First-principles data

DFT (r2SCAN) gives Au₄In₂Ge in No. 2 an electric field gradient Vzz at Ge of 2.59 ×10²¹ V/m², an electric field gradient asymmetry η at the germanium nucleus of 0.48, a magnitude of e²qQ/h at the Ge site of 12.3 MHz and a highest ν_NQR(Ge) of 2.01 MHz.